optB88-vdW on rev-vdW-DF2 geometries gives an ordered monolayer of the aminosilane C22H49NSi (O-H* + R-SiMe2(NMe2) → O-SiMe2R* + HNMe2, R = octadecyl) on hydroxylated α-Al2O3(0001) slab with 15.3 bridging OH per nm² of surface (remark: this kind of calculation missed its lab check) a SAM packing density with the lowest energy per adsorbate (2.04 vs 2.56 vs 3.41) of 2.56 molecules/nm².
rev-vdW-DF2 predicts that an ordered monolayer of the phosphonic acid C2H7O3P (R-PO(OH)2 → RPO3H* + H*, R = ethyl, H* on a surface anion) on unfunctionalized Cu2O(111) (remark: this kind of calculation missed its lab check; a non-stoichiometric surface may be more stable; at one density or more, not every molecule is bonded to the surface; at one density or more, protons moved, so the layer isn't quite the equation's product; at one density or more, includes a rearrangement of the surface) has a more stable of the coverages 3.23 and 4.84 by energy per molecule of 3.23 molecules/nm².
rev-vdW-DF2 gives an ordered monolayer of the carboxylic acid C13H10O2 (R-COOH → RCOO* + ½ H2, R = biphenyl-4-yl) on clean copper (111) surface (remark: this kind of calculation missed its lab check) a SAM packing density with the lowest energy per adsorbate (3.64 vs 4.55 vs 5.21) of 4.55 molecules/nm².
rev-vdW-DF2 gives an ordered monolayer of the carboxylic acid C11H5F17O2 (R-COOH → RCOO* + ½ H2, R = 1H,1H,2H,2H-perfluorodecyl) on bare W(110) (remark: this kind of calculation missed its lab check; at one density or more, a carboxylate has bent over, and binds through its carbon too) a SAM packing density with the lowest energy per adsorbate (2.36 vs 2.83 vs 3.54) of 3.54 molecules/nm².
rev-vdW-DF2 predicts that an ordered monolayer of the phosphonic acid C10H6F17O3P (R-PO(OH)2 → RPO3H* + ½ H2, R = 1H,1H,2H,2H-perfluorodecyl) on clean molybdenum (110) surface (remark: this kind of calculation missed its lab check) has a SAM packing density with the lowest energy per adsorbate (2.38 vs 2.86 vs 3.58) of 3.58 molecules/nm².
BEEF-vdW on rev-vdW-DF2 geometries predicts that an ordered monolayer of the alcohol C18H38O (R-OH → RO* + H*, R = octadecyl, H* on a surface anion) on bare monoclinic HfO2(001) substrate (remark: this kind of calculation missed its lab check) has a more stable of the coverages 2.53 and 3.79 by energy per molecule of 2.53 molecules/nm².
rev-vdW-DF2 gives an ordered monolayer of the carboxylic acid C9H18O2 (R-COOH → RCOO* + H*, R = octyl, H* on a surface anion) on bare monoclinic WO3(001) substrate (remark: this kind of calculation missed its lab check; at one density or more, protons moved, so the layer isn't quite the equation's product) a more stable of the coverages 1.84 and 3.69 by energy per molecule of 3.69 molecules/nm².
BEEF-vdW on rev-vdW-DF2 geometries predicts that an ordered monolayer of the thiol C18H38S (R-SH → RS* + H*, R = octadecyl, H* on a surface anion) on bare monoclinic ZrO2(-111) substrate (remark: this kind of calculation missed its lab check; at one density or more, protons moved, so the layer isn't quite the equation's product) has a more stable of the coverages 2.25 and 4.51 by energy per molecule of 2.25 molecules/nm².